DFT results

| formula | symmetry | system | theory | result |
|---|---|---|---|---|
| orthorhombic Nb₂AsP | Imm2, No. 44 | (010) slab, slab thickness = 8.5 Å | r²SCAN+D3(BJ)-ATM | density of states within about 0.2 eV of the Fermi level 0.648 states/eV per atom |
| orthorhombic Rh₂CdPb₃ | Fmm2, No. 42 | (110) slab, slab thickness = 7.5 Å | DFT (PBE) | density of states within about 0.2 eV of the Fermi level 0.682 states/eV per atom |
| orthorhombic InSb | Pmmn, No. 59 | (010) slab, slab thickness = 9.1 Å | DFT (PBE) | density of states within about 0.2 eV of the Fermi level 0.712 states/eV per atom |
| orthorhombic PdNi | Pmmn, No. 59 | (100) slab, slab thickness = 9.4 Å | vdW-DF-cx | density of states within about 0.2 eV of the Fermi level 1.828 states/eV per atom; spin polarisation near the Fermi level -79.73 %; largest spin moment on one atom 0.900 μB |